At the r²SCAN level, Mo3 Nb3 W2 (space group Immm) shows a plasma frequency of 7.34 eV, a rms Fermi velocity of 8.41 ×10⁵ m/s, a resistivity times mean free path of 8.09 ×10⁻¹⁶ Ω m², a lowest plasma frequency of 6.77 eV, a highest plasma frequency of 7.66 eV and a resistivity times mean free path along best axis of 7.53 ×10⁻¹⁶ Ω m².
At the r²SCAN level, Au1 In2 Li8 (space group R-3m) shows a plasma frequency of 5.03 eV, a rms Fermi velocity of 7.54 ×10⁵ m/s, a resistivity times mean free path of 15.5 ×10⁻¹⁶ Ω m², a lowest plasma frequency of 4.05 eV, a highest plasma frequency of 5.45 eV and a resistivity times mean free path along best axis of 13.1 ×10⁻¹⁶ Ω m².
According to r2SCAN+rVV10, Ni1 S2 (space group R-3m) has a plasma frequency of 1.99 eV, a rms Fermi velocity of 3.30 ×10⁵ m/s, a resistivity times mean free path of 41.8 ×10⁻¹⁶ Ω m², a lowest plasma frequency of 1.98 eV, a highest plasma frequency of 2.02 eV and a resistivity times mean free path along best axis of 39.1 ×10⁻¹⁶ Ω m².
At the r²SCAN level, SrMgAg2Ge (space group Imm2) shows a plasma frequency of 4.40 eV, a rms Fermi velocity of 6.42 ×10⁵ m/s, a resistivity times mean free path of 18.3 ×10⁻¹⁶ Ω m², a lowest plasma frequency of 3.05 eV, a highest plasma frequency of 5.65 eV and a resistivity times mean free path along best axis of 12.8 ×10⁻¹⁶ Ω m².
According to r²SCAN, B4 Ir5 Ru1 (space group C2/m) has a plasma frequency of 6.78 eV, a rms Fermi velocity of 8.27 ×10⁵ m/s, a resistivity times mean free path of 9.07 ×10⁻¹⁶ Ω m², a lowest plasma frequency of 6.09 eV, a highest plasma frequency of 7.61 eV and a resistivity times mean free path along best axis of 6.66 ×10⁻¹⁶ Ω m².
At the r²SCAN level, AcMgTlH (space group P4/nmm) shows a plasma frequency of 3.73 eV, a rms Fermi velocity of 5.60 ×10⁵ m/s, a resistivity times mean free path of 20.8 ×10⁻¹⁶ Ω m², a lowest plasma frequency of 3.06 eV, a highest plasma frequency of 4.02 eV and a resistivity times mean free path along best axis of 17.7 ×10⁻¹⁶ Ω m².
At the r²SCAN level, As2 C2 Hf1 V3 (space group P3m1) shows a plasma frequency of 3.01 eV, a rms Fermi velocity of 3.82 ×10⁵ m/s, a resistivity times mean free path of 21.8 ×10⁻¹⁶ Ω m², a lowest plasma frequency of 2.99 eV, a highest plasma frequency of 3.03 eV and a resistivity times mean free path along best axis of 21.5 ×10⁻¹⁶ Ω m².
At the r2SCAN+rVV10 level, Y4SnBiSe2 (space group P2/m) shows a plasma frequency of 3.55 eV, a rms Fermi velocity of 7.14 ×10⁵ m/s, a resistivity times mean free path of 28.0 ×10⁻¹⁶ Ω m², a lowest plasma frequency of 3.50 eV, a highest plasma frequency of 3.62 eV and a resistivity times mean free path along best axis of 26.8 ×10⁻¹⁶ Ω m².
According to r²SCAN, Ag5 Sn1 (space group C2) has a plasma frequency of 6.25 eV, a rms Fermi velocity of 9.87 ×10⁵ m/s, a resistivity times mean free path of 13.1 ×10⁻¹⁶ Ω m², a lowest plasma frequency of 6.20 eV, a highest plasma frequency of 6.31 eV and a resistivity times mean free path along best axis of 12.8 ×10⁻¹⁶ Ω m².
At the r²SCAN level, Al7 Co2 Mn2 (space group C2/m) shows a plasma frequency of 1.77 eV, a rms Fermi velocity of 2.64 ×10⁵ m/s, a resistivity times mean free path of 43.9 ×10⁻¹⁶ Ω m², a lowest plasma frequency of 1.59 eV, a highest plasma frequency of 1.91 eV and a resistivity times mean free path along best axis of 36.4 ×10⁻¹⁶ Ω m².
According to r²SCAN, Ga2 Ge3 La3 (space group I4cm) has a plasma frequency of 2.00 eV, a rms Fermi velocity of 2.69 ×10⁵ m/s, a resistivity times mean free path of 36.5 ×10⁻¹⁶ Ω m², a lowest plasma frequency of 1.83 eV, a highest plasma frequency of 2.30 eV and a resistivity times mean free path along best axis of 28.8 ×10⁻¹⁶ Ω m².
At the r²SCAN level, Am2 O2 Pb1 (space group I4/mmm) shows a plasma frequency of 3.71 eV, a rms Fermi velocity of 4.10 ×10⁵ m/s, a resistivity times mean free path of 23.6 ×10⁻¹⁶ Ω m², a lowest plasma frequency of 0.67 eV, a highest plasma frequency of 4.52 eV and a resistivity times mean free path along best axis of 16.3 ×10⁻¹⁶ Ω m².
According to r²SCAN, Ba3 La1 Nb2 O9 (space group P-3m1) has a plasma frequency of 2.34 eV, a rms Fermi velocity of 3.48 ×10⁵ m/s, a resistivity times mean free path of 32.1 ×10⁻¹⁶ Ω m², a lowest plasma frequency of 2.13 eV, a highest plasma frequency of 2.44 eV and a resistivity times mean free path along best axis of 30.3 ×10⁻¹⁶ Ω m².
According to r²SCAN, Ag12 Al3 Sn1 (space group P4/mmm) has a plasma frequency of 7.23 eV, a rms Fermi velocity of 11.0 ×10⁵ m/s, a resistivity times mean free path of 10.8 ×10⁻¹⁶ Ω m², a lowest plasma frequency of 7.03 eV, a highest plasma frequency of 7.33 eV and a resistivity times mean free path along best axis of 10.4 ×10⁻¹⁶ Ω m².
According to r²SCAN, Au1 Fe1 V1 (space group I4mm) has a plasma frequency of 4.03 eV, a rms Fermi velocity of 4.27 ×10⁵ m/s, a resistivity times mean free path of 14.7 ×10⁻¹⁶ Ω m², a lowest plasma frequency of 2.76 eV, a highest plasma frequency of 4.53 eV and a resistivity times mean free path along best axis of 12.5 ×10⁻¹⁶ Ω m².
At the r²SCAN level, Ca1 In3 Sn1 (space group Cmcm) shows a plasma frequency of 4.58 eV, a rms Fermi velocity of 7.64 ×10⁵ m/s, a resistivity times mean free path of 19.6 ×10⁻¹⁶ Ω m², a lowest plasma frequency of 3.17 eV, a highest plasma frequency of 5.30 eV and a resistivity times mean free path along best axis of 15.8 ×10⁻¹⁶ Ω m².